Computed values

At the r2SCAN+rVV10 level, Nb3 S2 Se4 Te2 W1 [Pm] shows a density of states within about 0.4 eV of the Fermi level of 0.593 states/eV per atom.

According to r2SCAN meta-GGA, Al12 Co1 Cu1 [R-3] has a density of states within about 0.4 eV of the Fermi level of 0.382 states/eV per atom.